Calculated properties

Compound & Symmetry & Functional & Lowest optical phonon at the zone centre (negative if imaginary) [cm⁻¹] \\
\hline
copper germanium telluride & Immm, No. 71 & PET-MAD-S 1.6 (machine-learned potential) & -34.85 \\